Simulation summary

Task: estimate the r2SCAN meta-GGA result for monoclinic intermetallic Ti2Pd2Zn3 in C2/m.
Answer: mean Bader charge (Ti) 1.44 e, mean Bader charge (Pd) -1.23 e and mean Bader charge (Zn) -0.14 e

Task: estimate the r2SCAN+rVV10 result for triclinic lanthanum cobalt iodide (La6CoI10) in P-1.
Answer: mean Bader charge (La) 1.52 e, mean Bader charge (Co) -2.24 e and mean Bader charge (I) -0.69 e